Simulation summary

We ran harmonic transition-state theory on rev-vdW-DF2 on the reaction Al(Cp)* → Al* + (Cp)* on Al-terminated θ-CuAl2(001) precovered with 10.9 Al per nm² (1.46 nm² cell) (remark: this method missed its lab check on clean surfaces' barriers; the surface itself rearranges) and found that its 200 °C forward rate constant, log10(k/s⁻¹) is 6.0, its 300 °C forward rate constant, log10(k/s⁻¹) is 7.0 and its 400 °C forward rate constant, log10(k/s⁻¹) is 7.8. We ran harmonic transition-state theory on rev-vdW-DF2 on the reaction CH3CCHCCH3* → CH3CCH* + CH3C* on Al/Ni-terminated NiAl(110) (remark: this method missed its lab check on barriers) and found that its 200 °C forward rate constant, log10(k/s⁻¹) is 4.7, its 300 °C forward rate constant, log10(k/s⁻¹) is 6.2, its 400 °C forward rate constant, log10(k/s⁻¹) is 7.2 and its log10 of the site-normalized backward rate constant in s⁻¹ at unit coverages, 300 °C is 3.1. When CHCCHCH(C)O* → CHCCH* + CCHO* on Mo(111) is calculated with harmonic transition-state theory on rev-vdW-DF2 (remark: this method missed its lab check on barriers), the 200 °C forward rate constant, log10(k/s⁻¹) is 8.1, the 300 °C forward rate constant, log10(k/s⁻¹) is 9.0, the 400 °C forward rate constant, log10(k/s⁻¹) is 9.7 and the log10 of the site-normalized backward rate constant in s⁻¹ at unit coverages, 300 °C is 1.3. When the reaction H2* → 2 H* on Si-terminated NiSi2(111) is calculated with harmonic transition-state theory on r2SCAN+rVV10//rev-vdW-DF2 (remark: the same calculation in rev-vdW-DF2 missed its lab check on barriers), the 200 °C forward rate constant, log10(k/s⁻¹) is 1.9, the 300 °C forward rate constant, log10(k/s⁻¹) is 3.2, the 400 °C forward rate constant, log10(k/s⁻¹) is 4.0, the log10 of the site-normalized backward rate constant in s⁻¹ at unit coverages, 300 °C is 0.0 and the log10 γ at 300 °C, γ = reaction probability per gas-surface collision is -8.1. We ran harmonic transition-state theory on RPBE//rev-vdW-DF2 on the reaction Al(MeCp)Cl* → AlCl* + (MeCp)* on Al/Sc-terminated Al3Sc(111) (remark: the saddle is mainly another motion than the bond's breaking) and found that its 200 °C forward rate constant, log10(k/s⁻¹) is 8.9, its 300 °C forward rate constant, log10(k/s⁻¹) is 9.4, its 400 °C forward rate constant, log10(k/s⁻¹) is 9.8 and its log10 of the site-normalized backward rate constant in s⁻¹ at unit coverages, 300 °C is 4.9. When the elementary step CH$_{3}$C(CH$_{2}$)NH$_{2}$* + * → CH$_{3}$C(CH)NH$_{2}$* + H* on CoSi$_{2}$(111) with Si termination is calculated with harmonic transition-state theory on RPBE//rev-vdW-DF2, the 200 °C forward rate constant, log10(k/s⁻¹) is 7.1, the 300 °C forward rate constant, log10(k/s⁻¹) is 8.1, the 400 °C forward rate constant, log10(k/s⁻¹) is 8.9, the log10 of the site-normalized backward rate constant in s⁻¹ at unit coverages, 300 °C is 7.6 and the log10 γ at 300 °C, γ = reaction probability per gas-surface collision is -6.4. We ran harmonic transition-state theory on RPBE//rev-vdW-DF2 on the surface reaction CH$_{2}$_ads → CH_ads + H_ads on single-crystal Ir(111) (remark: the saddle is mainly another motion than the bond's breaking) and found that its 200 °C forward rate constant, log10(k/s⁻¹) is 11.9, its 300 °C forward rate constant, log10(k/s⁻¹) is 12.0, its 400 °C forward rate constant, log10(k/s⁻¹) is 12.1 and its log10 of the site-normalized backward rate constant in s⁻¹ at unit coverages, 300 °C is 5.5. We ran harmonic transition-state theory on rev-vdW-DF2 on the reaction CHOH* → HCO* + H* on Si-terminated Mo3Si(110) (remark: this method missed its lab check on barriers) and found that its 200 °C forward rate constant, log10(k/s⁻¹) is 8.0, its 300 °C forward rate constant, log10(k/s⁻¹) is 8.9, its 400 °C forward rate constant, log10(k/s⁻¹) is 9.6 and its log10 of the site-normalized backward rate constant in s⁻¹ at unit coverages, 300 °C is 7.3. We ran harmonic transition-state theory on rev-vdW-DF2 on cyclo[C(CHC)CH(O)CCHCHCH]* + O* → cyclo[C(CHC)CCHCHCCH(O)]* + OH* on Ru(10$\bar{1}$5) (remark: this method missed its lab check on barriers) and found that its log10(k$_{f}$/s⁻¹) at 200 °C, per site at unit coverages is -4.4, its log10(k$_{f}$/s⁻¹) at 300 °C, per site at unit coverages is -1.4, its log10(k$_{f}$/s⁻¹) at 400 °C, per site at unit coverages is 0.8 and its log10 of the site-normalized backward rate constant in s⁻¹ at unit coverages, 300 °C is 2.4. We ran harmonic transition-state theory on rev-vdW-DF2 on the reaction (CH3)2NNH2* → N(CH3)2* + NH2* on Rh(111) (remark: this method missed its lab check on barriers) and found that its 200 °C forward rate constant, log10(k/s⁻¹) is 10.2, its 300 °C forward rate constant, log10(k/s⁻¹) is 10.8, its 400 °C forward rate constant, log10(k/s⁻¹) is 11.2, its log10 of the site-normalized backward rate constant in s⁻¹ at unit coverages, 300 °C is 0.7 and its log10 γ at 300 °C, γ = reaction probability per gas-surface collision is 0.0. When the CH$_{2}$NH* ⟶ CH$_{2}$N* + H* dissociation on the mixed Ru/Si-terminated (110) facet of RuSi (CsCl type) is calculated with harmonic transition-state theory on r2SCAN+rVV10//rev-vdW-DF2 (remark: the same calculation in rev-vdW-DF2 missed its lab check on barriers), the 200 °C forward rate constant, log10(k/s⁻¹) is 5.9, the 300 °C forward rate constant, log10(k/s⁻¹) is 7.2, the 400 °C forward rate constant, log10(k/s⁻¹) is 8.1, the log10 of the site-normalized backward rate constant in s⁻¹ at unit coverages, 300 °C is 2.1 and the log10 γ at 300 °C, γ = reaction probability per gas-surface collision is -0.1. We ran harmonic transition-state theory on optB88-vdW//rev-vdW-DF2 on the reaction Ti(CH$_{2}$)* → Ti* + CH$_{2}$* on N/Ti-terminated TiN(100) (remark: the same calculation in rev-vdW-DF2 missed its lab check on barriers) and found that its 200 °C forward rate constant, log10(k/s⁻¹) is -9.1, its 300 °C forward rate constant, log10(k/s⁻¹) is -5.5, its 400 °C forward rate constant, log10(k/s⁻¹) is -3.0 and its log10 of the site-normalized backward rate constant in s⁻¹ at unit coverages, 300 °C is 10.7. When the reaction CH3CN* + O* → CH2CN* + OH* on Co(0001) is calculated with harmonic transition-state theory on rev-vdW-DF2 (remark: this method missed its lab check on barriers), the log10(k$_{f}$/s⁻¹) at 200 °C, per site at unit coverages is -0.4, the log10(k$_{f}$/s⁻¹) at 300 °C, per site at unit coverages is 1.9, the log10(k$_{f}$/s⁻¹) at 400 °C, per site at unit coverages is 3.5 and the log10 of the site-normalized backward rate constant in s⁻¹ at unit coverages, 300 °C is 7.3. We ran harmonic transition-state theory on optB88-vdW//rev-vdW-DF2 on the reaction CCHCHCHC* → CHCHCHC* + C* on Ni/Si-terminated NiSi(010) (axes b < a < c) (remark: the same calculation in rev-vdW-DF2 missed its lab check on barriers; the surface itself rearranges) and found that its 200 °C forward rate constant, log10(k/s⁻¹) is -2.3, its 300 °C forward rate constant, log10(k/s⁻¹) is 0.4, its 400 °C forward rate constant, log10(k/s⁻¹) is 2.4 and its log10 of the site-normalized backward rate constant in s⁻¹ at unit coverages, 300 °C is -2.3. We ran harmonic transition-state theory on optB88-vdW//rev-vdW-DF2 on the reaction Ni(cyclo[C(CHCH3)CHCHCHCH])(EtCp)* → Ni(EtCp)* + cyclo[C(CHCH3)CHCHCHCH]* on Ni(111) (remark: the same calculation in rev-vdW-DF2 missed its lab check on barriers) and found that its 200 °C forward rate constant, log10(k/s⁻¹) is 10.7, its 300 °C forward rate constant, log10(k/s⁻¹) is 11.1, its 400 °C forward rate constant, log10(k/s⁻¹) is 11.5 and its log10 of the site-normalized backward rate constant in s⁻¹ at unit coverages, 300 °C is 6.9. When the reaction Ir(CO)* → Ir* + CO* on Al/Ir-terminated IrAl(110) is calculated with harmonic transition-state theory on RPBE//rev-vdW-DF2, the 200 °C forward rate constant, log10(k/s⁻¹) is 3.6, the 300 °C forward rate constant, log10(k/s⁻¹) is 5.1, the 400 °C forward rate constant, log10(k/s⁻¹) is 6.2 and the log10 of the site-normalized backward rate constant in s⁻¹ at unit coverages, 300 °C is 7.1.